compound; system; functional; remark; vibrational frequency in the harmonic approximation [cm-1]
α-cristobalite SiO2(101) with 4.9 single silanols per nm²; "band of the N-C stretch of CH2 bonded to C and N (mixed with the N-C stretch of CH3 bonded to N; one mode per cell) at the reacting site before the step O-Hf(NEtMe)(OH)2* + H2O → O-Hf(OH)3* + HNEtMe (earlier: Hf(NEtMe)4 binds at O-H and loses NEtMe as HNEtMe, then H2O replaces the grafted group's NEtMe with OH, releasing HNEtMe (twice)), 1.6 nm² cell"; r²SCAN+rVV10; such values missed their lab check in r2SCAN+rVV10; 1168